r2SCAN run on LaAu3O6 (P2_1/c, no. 14) finished: calculated density = 9.60 g/cm³, cohesive energy E_c = 4.31 eV per atom